Calculated properties

Formula; Space group; System; Theory; Softest optical mode frequency at q = 0 (negative if unstable) [cm-1]
ordered In₀.₅Ga₀.₅N; P3m1, No. 156; -2% [0001] uniaxial strain; PET-OMAD-S (machine-learned potential); 102.0